hexagonal Zr₃Co₃GaSi₂ (#189) was studied in r²SCAN, where its net magnetic moment μ equals 0.0 μ_B/atom. Within r²SCAN, tetragonal Pt₂Au₂IrO₅ (#131) is found to have a net magnetic moment μ of 0.0 μ_B/atom.